{"formula": "C3H4N9O3Rb", "sg": "P-1", "xc": "r2SCAN+rVV10 shifted to the HSE06 gap", "static refractive index n(0)": 1.70, "high-frequency dielectric constant": 2.88, "index of refraction n for 589 nm light": 1.73, "optical anisotropy Δn in the long-wavelength limit": 0.174, "optical anisotropy Δn (589 nm)": 0.185, "Abbe value": 28}
{"formula": "cubic lanthanum palladium antimonide (LaPdSb)", "sg": "F-43m", "xc": "r2SCAN+rVV10", "mean Bader charge on lanthanum atoms [e]": 1.55, "mean Bader charge on palladium atoms [e]": -0.81, "mean Bader charge on antimony atoms [e]": -0.74}
{"formula": "triclinic lithium tantalum oxide (Li8TaO6)", "sg": "P-1", "xc": "r²SCAN", "magnetic moment [μB/atom]": 0.00}
{"formula": "monoclinic HfTiPd4 intermetallic", "sg": "C2/m", "xc": "r²SCAN", "N(E_F) including spin-orbit coupling [per eV per atom]": 0.50}